Task: estimate the r2SCAN+rVV10 result for a zero-bias junction of FE Hf0.5Zr0.5O2(001) (Pca2_1) with Ti-terminated TiN(111) on both sides (8 cation planes thick, ordered alloy, rock-salt TiN strained to fit the film, abrupt single-domain model, polarization counted from cubic fluorite, with Al in place of the metal of the electrode's first plane at its top interface, polarized away from the top interface, at the interface that the polarization points toward) (remark: not checked against measurements; the film became distorted at an interface; the film reconstructed here).
Answer: areal density of contacts between oxygen in the film and titanium in the electrode 22.7 per nm², d_min(O_film–Ti_electrode) 2.06 Å, average O–Ti contact length (O in the film, Ti in the electrode) 2.16 Å, areal density of contacts between hafnium in the film and titanium in the electrode 12.6 per nm², d_min(Hf_film–Ti_electrode) 2.89 Å and average Hf–Ti contact length (Hf in the film, Ti in the electrode) 3.25 Å